compound	space group	functional	total magnetic moment per atom [μB per atom]
Nb2Si	I4/mcm	r2SCAN	0.0
LiBa3Ti5Ta3O21	Cmc21, no. 36	r2SCAN	0.0
Y4ZnTe3	Cmcm, no. 63	r2SCAN+rVV10	0.1
SnSe (tin(II) selenide)	I4mm, no. 107	r2SCAN+rVV10	0.0
V3W2O12	Pbcn	r2SCAN+U	0.2
Zr3S	P42/n	r2SCAN	0.0
In2SeS	P3m1, no. 156	vdW-DF-cx	0.0
CsKAg2Te2	P-3m1	r2SCAN+rVV10	0.0
Ba2Nb2O7	Cmcm	r2SCANh	0.0
As3Se2	R-3m, no. 166	vdW-DF-cx	0.0
HfZr3	P63/mmc	PBEsol	0.0
AgAlS2 (silver aluminum disulfide)	P3m1, no. 156	r2SCAN+rVV10	0.0